{"compound": "cubic ScMgRh₂", "space_group": "Fm3̄m", "method": "r²SCAN", "real part of the dielectric function at 633 nm": -3.7, "imaginary part of the dielectric function at 633 nm": 11}
{"compound": "LaCu2Sn", "space_group": "Pmmn", "method": "r²SCAN", "shear modulus μ [GPa]": 32.2, "E-modulus [GPa]": 84.9, "Poisson's ratio σ": 0.32, "theoretical density [g/cm3]": 7.60, "bulk modulus under hydrostatic loading [GPa]": 76.6, "universal anisotropy factor AU": 0.42}
{"compound": "cubic Rh₃BiH", "space_group": "Pm3̄m", "method": "r²SCAN", "plasma energy [eV]": 3.28, "root-mean-square Fermi velocity [×10⁵ m/s]": 2.95, "product of electrical resistivity ρ and carrier mean free path λ [×10⁻¹⁶ Ω m²]": 14.3}
{"compound": "hexagonal Ta₄GaC₂P", "space_group": "P6̄m2", "method": "r²SCAN", "average partial charge on tantalum by Bader partitioning [e]": 1.53, "average partial charge on gallium by Bader partitioning [e]": -0.74, "average partial charge on carbon by Bader partitioning [e]": -2.01, "average partial charge on phosphorus by Bader partitioning [e]": -1.36}
{"compound": "LiFeP", "space_group": "P4/nmm", "method": "r²SCAN", "d ln M/d ln V": 1.38, "bulk modulus under hydrostatic loading [GPa]": 51.9}
{"compound": "orthorhombic vanadium phosphide", "space_group": "Pnma", "method": "r²SCAN", "unscreened Drude plasma frequency ħω_p [eV]": 1.96, "smallest eigenvalue of the unscreened plasma frequency tensor [eV]": 1.67, "lowest-energy plasmon [eV]": 21.33, "percentage of solar radiation absorbed by an opaque slab [%]": 47, "luminous transmittance of a 10 nm thick film [%]": 28, "hyperbolic spectral bandwidth Δ(ħω) [eV]": 0.00}
{"compound": "La4GeAs2Se", "space_group": "P2/m", "method": "r2SCAN+rVV10", "λ at the reflectance dip [nm]": 550, "reflectance at the local minimum of the reflection spectrum [%]": 29}
{"compound": "cubic chromium monosilicide", "space_group": "P2₁3", "method": "r²SCAN", "d ln M/d ln V": 2.42, "bulk modulus under hydrostatic loading [GPa]": 158}
{"compound": "triclinic CaLa₄Cu₆S₁₀", "space_group": "P1̄", "method": "r²SCAN", "me* (DOS) [m₀]": 2.5, "conduction band effective density of states Nc at 300 K [cm⁻³]": 1e+20, "splitting between the lowest and second-lowest conduction bands [eV]": 0.04, "valence-band hole effective mass [m₀]": 0.99, "density-of-states mass md* for holes [m₀]": 1.1, "Nv at 300 K [cm⁻³]": 2.9e+19}
{"compound": "TiNb", "space_group": "P4/nmm", "method": "r²SCAN", "volume-normalised absorption cross-section of a small spherical particle in water over 400–700 nm [μm²/μm³]": 16, "volume-normalised absorption cross-section of a small spherical particle in water over 700–1350 nm [μm²/μm³]": 3.8}
{"compound": "trigonal Na₁₄Cd₂O₉", "space_group": "P3̄", "method": "r²SCAN", "shear modulus μ [GPa]": 29.9, "E-modulus [GPa]": 76.2, "Poisson's ratio σ": 0.27, "theoretical density [g/cm3]": 3.12, "bulk modulus under hydrostatic loading [GPa]": 55.9, "universal anisotropy factor AU": 0.08}
{"compound": "hexagonal La₂AgAuSi₂", "space_group": "P6̄m2", "method": "r²SCAN", "cell volume per atom [A^3/atom]": 23.5}